We ran rSCAN on SnGeO4 in Cmmm and found that its calculated largest energy gap near the Fermi level is 1.192 eV and its calculated ε(lowest unoccupied) − ε(highest occupied) is 1.192 eV.
When a neutral S vacancy in demicheleite-(Br) (BiSBr) (24-atom cell, from the pure elements) is calculated with DFT (LDA) (remark: doubtful: it includes the strain energy of another functional's geometry), the E_form is 1.74 eV.
We ran DFT (r2SCAN) on a Re-on-W substitution (next to 6 Ge and 4 Si) in WSiGe in Pmmn (1 in 8) and found that its substitution energy is 0.11 eV.
When Ta3Ga2 (100) in P4/mbm (6.8 Å film) is calculated with DFT (PBEsol), the surface energy γ is 2.93 J/m2.
We ran DFT (PBEsol) on a neutral Ti vacancy (next to 6 C) in Ti2CN in R-3m (32-atom cell, from the pure elements) and found that its E_form is 8.18 eV.
When a nanosheet of GeAsSe is calculated with DFT (PBE), the electron affinity is 3.88 eV.
We ran MACE-MPA-0 (machine-learned potential) on TiZrHfGeO8 in I-4 and found that its polycrystalline shear modulus in the Voigt-Reuss-Hill approximation is 31.14 GPa, its Hill-averaged Young's modulus is 88.75 GPa, its elastic stiffness constant C11 is 360.2 GPa, its elastic stiffness constant C12 is 158.9 GPa, its elastic stiffness constant C13 is 120.2 GPa and its elastic stiffness constant C33 is 282.0 GPa.
We ran DFT (PBE) on Co2CaAs2 (100) in I4/mmm (8.0 Å film) and found that its average nearest-neighbor distance is 2.403 Å, its slab thickness between the outermost nuclei is 6.638 Å and its minimum distance between any two atoms is 2.229 Å.
When LiZn in Fd-3m is calculated with DFT (LDA), the electronic density of states near the Fermi level (within about 0.2 eV) is 0.293 states/eV per atom and the mean carrier speed at the Fermi energy is 10.31 10⁵ m/s.
When a nanosheet of Sn2HfS6 in C2/m (1 layer) is calculated with PBE+D3(BJ) (remark: doubtful), the CBM effective mass is 0.59 mₑ.
We ran DFT (PBE) on NbTa2C3 (001) in Immm (18.9 Å film) and found that its work function is 4.23 eV.
When delta′-Ti2N (001) (8.8 Å film) is calculated with SevenNet-0 (machine-learned potential), the surface energy γ is 1.93 J/m2.
We ran DFT (PBEsol) on Ba6N2AsP in Fm-3m and found that its formation energy is -0.76 eV atom⁻¹.
When an In-on-Ga substitution (site 3 of 3) in AlGa3N3P in P3m1 (1 in 12) is calculated with PET-MAD-S 1.6 (machine-learned potential), the substitution energy is 0.72 eV.
When a S-on-F substitution in InH2F in P4/mmm (1 in 8) is calculated with DFT (LDA), the electronic density of states near the Fermi level (within about 0.4 eV) is 0.109 states/eV per atom.
When Al4PAs3 in Pm is calculated with GFN1-xTB (tight binding), the volume is 21.5 Å^3/atom.
We ran SevenNet-0 (machine-learned potential) on MgO in Fm-3m and found that its highest Γ-point phonon frequency of the simulation cell is 485.3 cm⁻¹.
We ran PET-OMat-S (machine-learned potential) on Ni2CoSi6 (001) in Immm (11.4 Å film) and found that its surface energy γ is 1.31 J/m2.
When a neutral Cd vacancy in Cd3ZnS4 in P-43m (32-atom cell) is calculated with WC (remark: doubtful: the moment doesn't fit the electron count, so bands are partly filled on this k-mesh), the net magnetic moment of the simulation cell (spin only) is 0.889 μB and the largest local spin magnetic moment μ_spin is 0.085 μB.
We ran DFT (PBE) on HgKRbO2 in Cmcm and found that its reciprocal of the direction-averaged inverse hole effective mass is 2.603 mₑ.
We ran DFT (PBEsol) on ilmenite-type NbLiO3 (0001) (9.5 Å film) and found that its surface energy γ is 0.28 J/m2.
We ran rev-vdW-DF2 on WSTe in P-3m1 and found that its formation energy is -0.41 eV atom⁻¹.
When TeSe11 in C2 is calculated with rVV10, the volume is 27.5 Å^3/atom.
When Li2FCl (11-20) in P3m1 (7.1 Å film) is calculated with optB88-vdW, the calculated electronic band gap is 5.48 eV.
We ran DFT (r2SCAN) on ordered ZnS0.6Te0.3Se0.1 in P1 and found that its CBM effective mass is 0.16 mₑ.
When the (11-20) surface of Cd2HgS2Se in P3m1 (4.3 Å film) is calculated with MS2, the calculated electronic band gap is 1.90 eV.
We ran DFT (PBEsol) on a vanadium-on-Ta substitution (site 2 of 2) in TaSiC2 in P3m1 (12.5% V) and found that its electronic density of states near the Fermi level (within about 0.4 eV) is 0.268 states/eV per atom.
We ran DFT (PBEsol) on an As-on-Ge substitution in ordered Ge0.25Si0.75 in R3m (under +4.5% of biaxial strain in the (0001) plane ({111} on the underlying cubic axes), 25% As) and found that its calculated ε(lowest unoccupied) − ε(highest occupied) is 0.000 eV.
When a Ru-on-Ta substitution in ordered KTa0.5Nb0.5O3 in Fm-3m (1 in 4) is calculated with DFT (PBE) (remark: doubtful), the largest local spin magnetic moment μ_spin is 1.756 μB.
When a neutral N vacancy in δ-HfN (32-atom cell, N-rich) is calculated with MACE-MPA-0 (machine-learned potential), the E_form is 3.16 eV.
When a nanosheet of GaS is calculated with PW91, the calculated electronic band gap is 2.56 eV.
When N substituting for O (next to 1 Si) in SnSiO4 in Cmmm (under +0.8% of biaxial strain in the (001) plane ({001} on the underlying tetragonal axes), 1 in 16) is calculated with PBE0@PBE (remark: doubtful), the calculated largest energy gap near the Fermi level is 3.102 eV.